DFT results

Compound; Space group; Functional; Shear modulus [GPa]; Young's modulus [GPa]
TlZr2Se4; Cmcm; r²SCAN+rVV10; 28; 74